Simulation summary

1. C15 Laves phase Ir2Ce, (100) face, terminated by half a plane of Ce, with 2 Ir beneath: r²SCAN specific surface energy 1.8 J m⁻²
2. Dy2O3 (space group Ia-3), F_O defect: HSE (remark: further charges may be stable) emission linewidth at 300 K for hole capture by the 0 charge state 0.66 eV
3. Sr2PO3N (space group Pnma), (010) face, O-terminated, with Sr2PON beneath, from the bulk band edges: HSE conduction band minimum below the vacuum level 0.4 eV
4. tetragonal VLaO4 (space group I41/amd), F_O defect: r2SCAN with HSE06 band edges (+/0) thermodynamic transition level above the valence band edge 3.43 eV, donor ionization energy (+/0) 1.15 eV